DFT results

crystal & space group & theory & result \\
\hline
NaAg$_{3}$ZrTe$_{4}$ & P$\bar{4}$3m & r²SCAN+rVV10 & incompressibility 32 GPa \\
Y3AgAl3Si2 & P-62m & r²SCAN & reflection dip wavelength λ$_{dip}$ 510 nm; dip reflectance 50 % \\
ScZrAu2Ga2 & P-6m2 & r²SCAN & shear modulus G 55.0 GPa; Young modulus 144 GPa; Poisson ratio 0.30; crystal density 10.1 g/cm^3; K 117 GPa; A^U 0.50 \\
Y4PdAl & C2/c & r²SCAN & magnitude of the Al quadrupole coupling constant 8.98 MHz; highest NQR transition frequency for Al 2.65 MHz \\